Calculated properties

- Ag2InAlSSe3 (P1): HSE06 hybrid DFT E_form -0.68 eV/atom
- Pd4InSn2Sb (Pmm2): AM05 (remark: doubtful: it includes the strain energy of another functional's geometry) E_form -0.48 eV/atom